DFT results

Compound  Space group  Case  Functional  Result
MoCr  -  (010) film, about 11 Å thick ({110} on the underlying cubic axes), with Ta for the outermost Cr  DFT (LDA)  WF 5.22 eV
Cu2ZnSiS2Te2  Fmm2  point defect As_S, 1 out of 8  DFT-HSE06  calculated widest gap in the density of states around EF 0.915 eV; calculated E_gap (HOMO-LUMO) 0.000 eV